First-principles data

At the r2SCAN level, tetragonal Sr2Au3Ga4Al (P-4m2) shows a σ_abs/V for a small spherical nanoparticle in water at λ = 400–700 nm of 22 μm²/μm³ and a σ_abs/V for a small spherical nanoparticle in water at λ = 700–1350 nm of 6.0 μm²/μm³.
According to r²SCAN+U, rhombohedral BaNiCo3O8 (R-3m) has a net magnetization of 0.08 μB/atom.